When a threefold As with two Ga and one As neighbour, carrying a dangling bond, near the interface of Al$_{2}$O$_{3}$ on As-terminated GaAs(001) (1.2 Å into the GaAs from interface 1, the upper As-terminated (001) face of GaAs against Al2O3, total charge 0, reaction: As-H → bare As + H on a nearby anion) is calculated with RPBE + transition-state theory with a kT/h prefactor (remark: one path at one site in one model; not checked against measurements), the log10 of the zero-point-energy-corrected forward reaction frequency in Hz (s⁻¹) at 125 °C is -2.0, the log10 of the zero-point-energy-corrected forward reaction frequency in Hz (s⁻¹) at 400 °C is 4.3, the log10 of the reverse-reaction rate per second with zero-point vibrational energy correction, 125 °C is 2.8 and the log10 of the reverse-reaction rate per second with zero-point vibrational energy correction, 400 °C is 7.1.